DFT results

We ran DD-RSH-CAM on B on O's site in cubic La2O3 [Ia-3] and found that its r_min(B–La), charge state q = -3 is 2.44 Å and its distance of the B atom from the lattice site, charge -3 is 0.43 Å.